When paraelectric LiNbO3 (R-3c) is calculated with SCAN (remark: doubtful), the CBM effective mass is 0.63 m_0.
When CuAu-ordered AlGaN$_{2}$ (P$\bar{4}$m2) is calculated with r²SCAN, the CBM effective mass is 0.25 m_0.